orthorhombic ordered In₀.₂Ga₀.₂Al₀.₆Sb (Imm2, orthorhombic) / HSE06 / calculated bandgap energy 1.27 eV
tetragonal Sr₂Au₄InSi₃ (P4̄m2, tetragonal) / PET-OMat-S (machine-learned potential) / heat of formation -0.49 eV per atom